Relaxed structures from a DFT study of these cases:
- an O vacancy with added N near the interface of amorphous Al2O3 on bixbyite In2O3(001)
- an O vacancy near the interface of amorphous Al2O3 on bixbyite In2O3(001)

They can include metastable forms and reference structures, such as a clean host or a free molecule. Learned potentials proposed many of the starting structures, and made any amorphous part.

A periodic cell (Al44In48O138), relaxed in r2SCAN:
230
Lattice="10.1571 0 0 0 10.1571 0 0 0 26.5713" pbc="T T T"
O 6.426 4.091 0.04
O 1.827 4.379 0.141
O 3.798 9.556 0.302
In 2.647 7.873 0.997
In 0.143 9.858 1.049
In 7.775 2.711 1.124
In 0.027 4.943 1.134
In 7.584 7.77 1.141
In 5.23 0.593 1.248
In 2.65 2.781 1.234
In 5.323 5.495 1.254
O 9.264 1.264 2.056
O 1.19 6.464 2.082
O 6.269 9.115 2.103
O 4.146 4.074 2.17
O 3.984 6.845 2.313
O 9.045 8.677 2.443
O 1.669 9.238 2.39
O 3.614 1.369 2.525
O 8.666 4.14 2.484
O 6.771 6.363 2.501
O 6.449 1.77 2.606
O 1.308 3.684 2.635
In 7.791 0.147 3.323
In 2.634 5.282 3.316
In 0.452 7.789 3.645
In 9.938 2.695 3.684
In 5.495 7.796 3.678
In 4.881 2.725 3.757
In 2.633 0.192 4.005
In 7.763 5.255 4.072
O 3.972 8.764 4.746
O 1.328 1.749 4.819
O 6.417 3.708 4.822
O 9.083 6.839 4.79
O 6.765 9.221 4.841
O 8.72 1.294 4.857
O 3.632 4.175 4.884
O 1.701 6.395 4.857
O 9.194 4.061 5.248
O 6.3 6.473 5.224
O 1.222 9.141 5.194
O 4.078 1.373 5.259
In 0.142 0.53 6.228
In 2.669 2.736 6.229
In 7.765 2.732 6.231
In 5.207 4.935 6.24
In 0.143 5.61 6.222
In 2.654 7.814 6.214
In 7.744 7.813 6.209
In 5.211 10.008 6.206
O 6.326 1.399 7.175
O 1.252 4.076 7.217
O 4.087 6.476 7.194
O 9.178 9.15 7.182
O 3.635 9.241 7.547
O 1.712 1.306 7.586
O 9.109 1.772 7.647
O 6.796 4.167 7.562
O 8.73 6.396 7.559
O 1.335 6.844 7.643
O 6.407 8.788 7.617
O 4.018 3.694 7.663
In 7.752 0.201 8.386
In 2.675 5.269 8.424
In 4.864 7.829 8.738
In 0.506 2.727 8.777
In 5.575 2.738 8.762
In 9.954 7.815 8.755
In 2.686 0.195 9.114
In 7.775 5.289 9.095
O 6.413 6.869 9.845
O 6.81 1.31 9.939
O 4.032 1.772 9.936
O 9.139 3.717 9.909
O 1.327 8.781 9.899
O 8.724 9.261 9.949
O 1.746 4.157 10.015
O 3.635 6.394 9.97
O 6.381 4.097 10.317
O 4.104 9.166 10.347
O 1.276 1.399 10.383
O 9.201 6.483 10.373
In 5.221 5.615 11.246
In 7.722 7.867 11.249
In 5.229 0.567 11.303
In 7.812 2.746 11.263
In 0.178 4.92 11.313
In 2.67 7.806 11.281
In 0.111 10.036 11.287
In 2.729 2.717 11.358
O 4.191 4.07 12.288
O 6.302 9.194 12.329
O 9.202 1.414 12.386
O 1.257 6.415 12.429
O 6.446 1.885 12.6
O 6.768 6.431 12.57
O 1.663 9.189 12.64
O 3.993 6.878 12.729
O 9.048 8.83 12.707
O 1.4 3.655 12.786
O 8.843 4.136 12.765
O 3.71 1.315 12.854
In 7.679 0.244 13.491
In 2.772 5.23 13.482
In 0.366 7.773 13.758
In 5.52 7.779 13.839
In 4.995 2.749 13.922
In 10.094 2.675 13.905
In 7.82 5.399 14.036
In 2.694 10.143 14.156
O 8.931 6.938 14.914
O 1.319 1.387 15.03
O 3.597 3.946 14.975
O 4.331 9.2 14.971
O 6.232 1.374 15.136
O 6.741 3.796 15.061
O 6.938 9.035 15.075
O 8.895 1.052 15.206
O 6.176 6.353 15.295
O 2.292 6.188 15.363
O 1.229 8.822 15.434
Al 7.69 2.353 15.746
O 9.251 3.633 15.755
Al 5.573 10.082 15.859
Al 8.036 8.036 16.007
Al 0.125 0.094 16.058
Al 6.172 4.958 16.302
O 3.706 1.299 16.403
Al 3.11 4.886 16.441
Al 2.017 2.104 16.565
Al 1.732 7.245 16.675
O 1.604 3.855 16.861
O 9.273 8.991 16.923
Al 10.117 4.61 17.014
O 4.794 4.423 17.207
O 0.158 6.414 17.264
O 0.841 1.021 17.438
O 7.257 2.187 17.47
O 7.542 4.935 17.488
O 7.205 7.615 17.496
O 5.914 9.9 17.547
O 3.474 2.155 17.648
O 2.928 6.194 17.752
O 1.578 8.425 18.052
Al 9.981 8.021 18.355
Al 4.72 3.235 18.532
Al 7.681 6.33 18.539
Al 7.822 3.434 18.587
Al 6.708 0.877 18.658
O 9.507 4.036 18.687
Al 6.059 8.412 18.706
Al 0.889 0.589 19.148
O 4.459 8.51 19.321
Al 2.779 8.691 19.326
O 5.215 1.71 19.472
O 6.35 3.935 19.521
Al 3.008 5.828 19.472
O 3.668 4.105 19.631
O 6.335 6.687 19.571
O 9.014 6.927 19.581
O 9.91 9.406 19.601
O 7.123 9.576 19.64
O 2.538 0.253 19.687
O 7.841 1.935 19.825
O 0.34 1.985 20.001
Al 0.489 3.749 20.022
O 1.451 5.165 20.111
O 2.354 7.373 20.437
Al 3.994 0.838 20.716
Al 5.93 5.371 20.698
Al 8.491 9.418 20.706
Al 6.348 2.502 20.913
O 4.257 6.035 21.061
Al 9.053 2.072 21.265
Al 3.708 3.973 21.448
Al 8.63 6.596 21.367
O 3.088 2.259 21.581
O 7.403 5.423 21.684
Al 1.622 6.154 21.712
O 5.558 1.098 21.751
O 0.048 3.43 21.805
O 5.419 3.867 21.793
O 7.926 8.162 21.841
O 3.646 9.491 21.803
O 9.091 0.415 21.923
Al 3.876 7.671 21.947
O 7.678 2.787 22.097
O 10.074 6.053 22.195
O 2.357 4.543 22.434
Al 1.607 2.801 22.602
O 1.339 1.009 22.945
O 2.443 7.229 22.916
Al 2.868 0.12 23.149
Al 6.994 4.093 23.134
O 5.188 7.616 23.279
Al 10.049 0.083 23.407
Al 6.896 8.21 23.352
Al 5.702 1.137 23.493
Al 10.074 4.842 23.611
O 0.074 8.582 23.915
O 6.827 9.931 23.99
O 4.045 1.016 24.095
O 6.143 5.32 24.119
O 6.154 2.686 24.171
O 0.935 3.369 24.205
O 8.459 4.578 24.183
O 7.936 7.291 24.412
Al 1.745 7.801 24.535
O 2.475 9.416 24.583
O 9.338 1.064 24.735
O 0.849 6.016 24.657
Al 4.838 6.355 24.764
O 4 4.601 25.073
Al 2.348 5.2 25.311
Al 7.461 5.716 25.294
Al 7.835 0.306 25.391
Al 9.438 7.723 25.376
Al 0.274 2.332 25.504
Al 5.195 3.32 25.512
O 3.153 6.872 25.483
Al 3.173 0.557 25.703
O 5.973 6.727 26.198
O 1.545 1.321 26.329
O 0.869 8.154 26.294
O 8.567 9.108 26.265
O 4.178 2.081 26.398
O 6.875 1.161 26.514
O 8.769 6.322 26.541
O 9.454 3.261 26.566
